DFT results

Task: estimate the r2SCAN result for V<sub>3</sub>BC (P2<sub>1</sub>/m, #11).
Answer: bulk modulus 254 GPa